Calculations on a shorted capacitor of wurtzite AlN (0001) between Si-ended NiSi2(001) electrodes (8 cation planes thick, fluorite-type NiSi2 strained to fit the film, abrupt single-domain model) with PBEsol with a finer k-mesh on r²SCAN+rVV10 geometries (remark: the same calculation in r2SCAN+rVV10 missed its lab check; an electrode reconstructed; includes any change in the interface's bonding) yield a switching-induced shift of the electron injection barrier (P away from minus toward the electrode) of -0.70 eV.
Calculations on Si at the coincidence interface of Mo(110) with O-terminated α-quartz SiO2(0001) (substituting for Mo 0.8 Å from the interface plane, one solute atom per 1.19 nm², matched at 17:6 surface cells, rotated by 4.7°, SiO2 strained by -0.9% and -4.3%) with r²SCAN (remark: not checked against measurements; an idealized interface, with no sites tried inside the SiO2; the partner has distorted) yield an E$_{seg}$ vs. substitutional solute in bulk Mo (E$_{seg}$ < 0: segregation favored) of -0.53 eV.
Calculations on an O atom (bonded to 3 In and 1 Zn; 3.43 Å from the defect) at interstitial H (charge +1; as a hydroxyl; nearest metals Zn at 2.5 Å, Zn at 2.6 Å, Zn at 2.6 Å, Zn at 2.7 Å and Zn at 2.7 Å) in amorphous In-Zn oxide (In:Zn = 1:1) with r²SCAN (remark: not checked against measurements; a learned potential made the glass; the structure isn't a minimum in HSE06; includes a lasting rearrangement of the glass; without the cell's charged background, about 0.2 eV higher per unit of positive charge; with the core hole its sign may differ) yield an initial-state O 1s core-level binding energy shift relative to the O average in the defect-free film of -0.05 eV and an initial-state O 1s core-level shift (CLS) from the same atom's binding energy in the pristine structure of -0.01 eV.
With transition-state theory on rev-vdW-DF2//r²SCAN+rVV10, we obtain for the reaction [C2H3O2]* + Ru(EtCp)(dmpd) → dmpd* + [C2H3O2]Ru(EtCp)* (Ru(EtCp)(dmpd) = (2,4-dimethylpentadienyl)(ethylcyclopentadienyl)ruthenium) at a full inhibitor layer of acetic acid (bound by AcOH → C2H3O2* + ½ H2; 7.6 per nm²), less one molecule per cell, on bare Ru(0001) (1.57 nm² cell, gas at 10 Pa) (remark: not checked against measurements; from a constrained structure, not a true saddle; with estimated vibrations) a log10(k/s⁻¹) from the adsorbed state at 250 °C of -32.9.
Calculations on $\mathrm{H_{i}}$ migration in Os (osmium) (P6$_{3}$/mmc, #194) with r²SCAN (remark: this method missed its lab check on activation energies) yield a diffusion barrier along [001] without ZPE correction of 0.42 eV and an energy barrier to diffusion along [001] with zero-point correction of 0.49 eV.
With LAK, we obtain for SrIr$_{2}$B$_{2}$ (Fddd, #70) (r2SCAN structure, axes a < b < c) a ballistic-limit conductance per cross-sectional area, current crossing the (111) plane of 0.177 ×10¹⁵ S/m².
Calculations on wurtzite AlN with Gd on 41.7% of the cation sites (stress-free, one quasi-random Al28Gd20N48 cell) with HSE06 (remark: the same calculation in r2SCAN+rVV10 missed its lab check) yield a thickness-mode electromechanical coupling coefficient kt² of 13.6 %.
With harmonic transition-state theory on r²SCAN+rVV10//rev-vdW-DF2, we obtain for *RhCl(CO)$_{2}$ + *H → *Rh(CO)$_{2}$ + *HCl on Rh(211) (remark: the same calculation in rev-vdW-DF2 missed its lab check on barriers; probably too high; no saddle, and the path may rise further; the slab's lower magnetic state isn't used; a reactant or product has no intact minimum) a log10 of the site-normalized forward rate constant in s⁻¹ at unit coverages, 200 °C of -8.7, a log10 of the site-normalized forward rate constant in s⁻¹ at unit coverages, 300 °C of -4.6 and a log10 of the site-normalized forward rate constant in s⁻¹ at unit coverages, 400 °C of -1.8.
Calculations on MoOF4 adsorbed on a full inhibitor layer of acetic acid (bound by AcOH + NH2* → C2H3O2* + NH3; 4.3 per nm²) on amorphous Si$_{3}$N$_{4}$ surface with 4.3 NH$_{2}$ nm⁻² and 4.3 NH nm⁻² (1.16 nm² cell) with transition-state theory on rev-vdW-DF2//r²SCAN+rVV10 (remark: not checked against measurements; one patch of a glass that a learned potential made; the slab has a lower form; with estimated vibrations) yield an Arrhenius desorption activation energy of the intact molecule at 400 °C of 0.97 eV, a log10 of the rate constant for non-dissociative desorption in s⁻¹ at 250 °C of 6.5, a log10 of the rate constant for non-dissociative desorption in s⁻¹ at 400 °C of 8.6 and a log10 of the rate constant for non-dissociative desorption in s⁻¹ at 550 °C of 10.0.
With r²SCAN, we obtain for an O atom (bonded to 4 In; 3.04 Å from the defect) at an O vacancy (charge 0; the missing O was bonded to 3 In; nearest metals In at 1.7 Å, In at 2.1 Å, In at 2.3 Å, In at 3.3 Å and In at 4.0 Å) in amorphous In$_{2}$O$_{3}$ (remark: such values missed their lab check; a learned potential made the glass; the structure isn't a minimum in HSE06; it may ionize in a larger cell) an electric quadrupole coupling constant C_Q of the O-17 nucleus of -1.56 MHz and a η$_{Q}$ of 0.85.
Calculations on InP (F-43m) with Si on 3.7% of the P sites (7.3×10²⁰ cm⁻³) (periodic array of neutral dopants, at the undoped r2SCAN+rVV10 lattice, no spin-orbit coupling) with TASK on r²SCAN geometries (remark: not checked against measurements) yield a depth of E$_{F}$ below the valence-band edge for rigid undoped-host bands with the same hole count of 0.205 eV and a Fermi-level density of states N(E$_{F}$) for the same number of holes in rigid host bands of 5.5e+21 per eV per cm³.
Calculations on the initially clean, siloxane-terminated α-quartz SiO$_{2}$(0001) surface after adsorption of 1.4 HCl molecules per nm² (1.44 nm² cell) with HSE06//r²SCAN+rVV10 (remark: a rebuilt layer, which a real surface needn't reach) yield a change in vacuum level on surface modification, aligned to the potential in the slab interior of -0.23 eV.
With r²SCAN with spin–orbit coupling, we obtain for Zr$_{5}$Pd$_{9}$P$_{7}$ (Amm2, #38) (r2SCAN structure, axes a < c < b) an average Fermi velocity of 2.28 ×10⁵ m/s.
With HSE06-D3(BJ)//r²SCAN+rVV10, we obtain for a neutral Sb atom on Si's site in hydrogen-terminated Si(001)-2×1 surface with an in-plane strain of −3.0% (2.22 nm² cell) (remark: r2SCAN+rVV10 missed its lab check; a state is metallic, and so sensitive to the k-mesh; its electronic state is in doubt) a segregation energy from the ninth atomic layer to the top atomic layer (negative if favourable) of 0.44 eV, a segregation energy from the ninth atomic layer to the second atomic layer (negative if favourable) of 0.10 eV, a segregation energy from the ninth atomic layer to the third atomic layer (between the dimer rows) (negative if favourable) of 0.07 eV, a segregation energy from the ninth atomic layer to the third atomic layer (under a dimer row) (negative if favourable) of 0.13 eV, a segregation energy from the ninth atomic layer to the fourth atomic layer (between the dimer rows) (negative if favourable) of -0.03 eV and a segregation energy from the ninth atomic layer to the fourth atomic layer (under a dimer row) (negative if favourable) of 0.15 eV.
With r²SCAN, we obtain for As-site Si in the core of the 30° As-core Shockley partial in GaAs (gallium arsenide) (F$\bar{4}$3m, #216) (Burgers vector 1/6⟨112⟩, line along ⟨110⟩, glide plane (111), core structure: glide set, with its core atoms paired along the line, one defect per 16.0 Å of line) a nearest-neighbor distance of Si at the dislocation core, charge state -1 of 2.34 Å, a Löwdin atomic charge of Si at the dislocation core (defect charge state -1) of 0.05 e, a separation between the most favourable binding site and the centre of the dislocation core in charge state -1 of 1.0 Å and a ΔV/V (Voronoi) of its most favorable site in the clean core (q = -1) of 5.3 %.
With r²SCAN, we obtain for tungsten incorporated on the zirconium sublattice (WZr) in monoclinic zirconia (remark: the spin is unsure) a m$_{loc}$(W), q = 0, PAW-sphere projection of 1.61 Bohr magnetons and a m$_{loc}$(W), q = -1, PAW-sphere projection of 1.01 Bohr magnetons.